Calculated properties

Formula  Case  Theory  Result
wurtzite ZnO  H$_\text{i}$ defect, charge state +1  r²SCAN  minimum hydrogen–oxygen separation r$_{min}$ 0.97 Å; minimum hydrogen–zinc separation r$_{min}$ 2.07 Å; interatomic distance r between H and its 2nd–4th closest Zn atoms 2.47 Å
bromellite (BeO)  H$_\text{i}$ defect, charge state +1  r²SCAN  minimum hydrogen–oxygen separation r$_{min}$ 0.96 Å; minimum hydrogen–beryllium separation r$_{min}$ 1.78 Å; interatomic distance r between H and its 2nd–4th closest Be atoms 2.13 Å; interatomic distance r between H and its 2nd–4th closest O atoms 2.15 Å